DFT results

[PBEsol] Pca2_1 HfO2:Ce (12.5% of cation sites) with the dopants placed in successive adjacent cation planes perpendicular to the polar phase's c axis, Hf28Ce4O64 cell relaxed to zero stress, spatially uniform P reversal passing through the tetragonal configuration (remark: not checked against measurements): energy barrier for polarization reversal = 45.7 meV per formula unit, energy of the polarization-reversed state with respect to the starting state, for a fixed dopant arrangement = 0.0 meV per formula unit, Ps along c (ΔP/2) = 48.5 μC/cm2
[PBEsol] polar orthorhombic (Pca21) HfO2, (111) film at -1% biaxial strain, uniform polarization reversal through the tetragonal structure (remark: not checked against measurements): energy barrier for polarization reversal = 77.7 meV per formula unit, Ps along c (ΔP/2) = 56.4 μC/cm2
[LDA] wurtzite Al0.75Sc0.25N with In on 12.5% of the cation sites, stress-free, one quasi-random Al30Sc12In6N48 cell, lowest unconstrained path found for polarization reversal in 48 formula units (remark: not checked against measurements): energy barrier for polarization reversal = 79.6 meV per formula unit
[r²SCAN+rVV10] charge-compensated La/Ti co-doped polar orthorhombic HfO2 (Pca2_1) with La on 12.5% and Ti on 6.25% of cation sites and vacancies on 3.12% of O sites, stress-free, one Hf26La4Ti2O62 SQS, most favourable unconstrained ferroelectric reversal path identified in a cell of 32 f.u. (remark: not checked against measurements; the polar phase is strongly distorted; its saddle is one of uniform reversal): energy barrier for polarization reversal = 19.3 meV per formula unit
[r2SCAN] Hf0.5Zr0.5O2:Al (Pca2₁, 6.25% cation-site substitution, 1.56% of O sites vacant for charge balance), film orientation (001), biaxial strain -3%, one Hf15Zr15Al2O63 SQS, switching path: uniform, via tetragonal (remark: not checked against measurements): energy barrier for polarization reversal = 72.7 meV per formula unit, energy of the polarization-reversed state with respect to the starting state, for a fixed dopant arrangement = 41.6 meV per formula unit, Ps along c (ΔP/2) = 53.2 μC/cm2
[r2SCAN] polar orthorhombic (Pca21) HfO2 with Si on 6.25% of the cation sites, (111) film at -1% biaxial strain, one quasi-random Hf30Si2O64 cell, uniform polarization reversal through the tetragonal structure (remark: not checked against measurements; the tetragonal structure is distorted): energy barrier for polarization reversal = 24.0 meV per formula unit, energy of the polarization-reversed state with respect to the starting state, for a fixed dopant arrangement = 11.2 meV per formula unit, Ps along c (ΔP/2) = 37.4 μC/cm2
[PBEsol] Ge-doped wurtzite GaN with Ge on 6.25% of cation sites and charge-compensating vacancies on 2.08% of cation sites, stress-free, one Ga44Ge3N48 SQS, most favourable unconstrained ferroelectric reversal path identified in a cell of 48 f.u. (remark: not checked against measurements): energy barrier for polarization reversal = 95.2 meV per formula unit
[PBEsol] wurtzite AlN with Sc on 33.3% of the cation sites, with the dopants filling adjacent basal planes in turn, stress-free, Al32Sc16N48 cell, lowest unconstrained path found for polarization reversal in 48 formula units (remark: not checked against measurements): energy barrier for polarization reversal = 58.9 meV per formula unit
[LDA] Hf0.5Zr0.5O2:Sb (Pca2₁, 12.5% cation-site substitution, 3.12% of O sites vacant for charge balance), no applied stress, one quasirandom Hf14Zr14Sb4O62 supercell, single-domain homogeneous reversal, Pbcm-mediated, O crossing from one side of the cation planes to the other (remark: not checked against measurements): energy barrier for polarization reversal = 158.7 meV per formula unit, energy of the polarization-reversed state with respect to the starting state, for a fixed dopant arrangement = 28.6 meV per formula unit, Ps along c (ΔP/2) = 74.2 μC/cm2
[r2SCAN] ZrO2:Bi (Pca2₁, 6.25% cation-site substitution, 1.56% of O sites vacant for charge balance), σ = 0, Zr30Bi2O63 SQS (one configuration), homogeneous P reversal through P4_2/nmc (remark: not checked against measurements): energy barrier for polarization reversal = 50.9 meV per formula unit, energy of the polarization-reversed state with respect to the starting state, for a fixed dopant arrangement = 40.7 meV per formula unit, Ps along c (ΔP/2) = 44.8 μC/cm2
[LDA] HfO2:Co (Pca2₁, 6.25% cation-site substitution, 3.12% of O sites vacant for charge balance), σ = 0, Hf30Co2O62 SQS (one configuration), homogeneous P reversal through P4_2/nmc (remark: not checked against measurements): energy barrier for polarization reversal = 48.6 meV per formula unit, energy of the polarization-reversed state with respect to the starting state, for a fixed dopant arrangement = 16.9 meV per formula unit, Ps along c (ΔP/2) = 49.0 μC/cm2
[r²SCAN+rVV10] polar orthorhombic (Pca21) ZrO2 with Y on 12.5% of the cation sites and Mo on 6.25% of the cation sites, stress-free, one quasi-random Zr26Y4Mo2O64 cell, uniform polarization reversal with oxygen crossing the cation planes, through Pbcm (remark: not checked against measurements): energy barrier for polarization reversal = 149.9 meV per formula unit, energy of the polarization-reversed state with respect to the starting state, for a fixed dopant arrangement = 3.3 meV per formula unit, Ps along c (ΔP/2) = 71.0 μC/cm2